DFT results

The band of the Si-O stretch of OH bonded to Hf and Si (one mode per cell) at the reacting site before the step O-HfI3* + H → O-HfI2* + HI (earlier: HfI4 binds at O-H and loses I as HI) on α-cristobalite SiO2(101) with a single-silanol density of 4.9 nm⁻² (1.6 nm² cell) was studied in DFT-PBEsol, where its average length of the stretching bonds equals 1.689 Å.